[DD-r2SCANH] Mg2SiO4 (Cmc21): energy by which the lowest direct gap exceeds the band gap with the DD-r2SCANH functional = 0.00 eV